First-principles data

## NiSiB2O6 (space group #148)
r2SCAN+U results
remark: the magnetic order is undecided
net magnetization: 0.20 μB per atom

## RhGe3BP4 (space group P1)
DFT (r2SCAN) results
heat of formation: -0.35 eV/atom

## NaAgCl2 (space group P63mc)
r2SCAN+rVV10 results
net magnetization: 0.00 μB per atom

## Mn3Bi2 (space group Ibam)
DFT (r2SCAN) results
maximum on-site magnetic moment: 4.32 Bohr magnetons
net magnetization: 0.51 T
magnitude of the spin polarisation of the Fermi-level density of states: 79 %